Simulation summary

Crystal & System & Functional & Remark & Energy to split into adsorbed clusters of 2 and 2 atoms [eV] \\
\hline
4-atom copper nucleus on the clean InP(110) surface & minimum-energy configuration found, non-reacted with the surface & rev-vdW-DF2 & the same calculation in r2SCAN+rVV10 missed its lab check; an atom lies within the surface; includes a change of depth between the clusters; rests on an intact structure that is metastable against reacting with the surface & 0.27 \\
Rh4 supported on trimethylsilylated α-cristobalite SiO2(101) with OSiMe3 and OH surface densities of 2.4 and 2.4 nm⁻², respectively & minimum-energy configuration found, non-reacted with the surface & HSE06+D3(BJ)//r2SCAN+rVV10 & the same calculation in r2SCAN+rVV10 missed its lab check; may include a change of the surface itself; an atom lies within the surface; rests on an intact structure that is metastable against reacting with the surface & 1.79 \\
cluster of 4 cobalt atoms on the otherwise adsorbate-free (110) face of rutile TiO2 & minimum-energy configuration found, non-reacted with the surface & GGA-PBEsol & the same calculation in r2SCAN+rVV10 missed its lab check; includes a change of depth between the clusters; depends on the slab's thickness & -0.23 \\